Simulation summary

[PBEsol] MgLa2O4 [Cmce]: Hill-averaged shear modulus GH = 75.67 GPa, Hill-averaged Young's modulus = 190.1 GPa, Poisson's ratio (Voigt–Reuss–Hill average) = 0.256, polycrystalline longitudinal sound velocity = 5.991 km s⁻¹, vt (polycrystal) = 3.431 km s⁻¹
[r²SCAN-L] NiOs2W [P4/mmm, no. 123], on the lattice of WFe2Ni: density of states within about 0.2 eV of the Fermi energy = 0.401 states/eV per atom, avg. Fermi velocity vF = 6.608 10⁵ m/s, highest spin magnetic moment among all atomic sites = 0.000 μB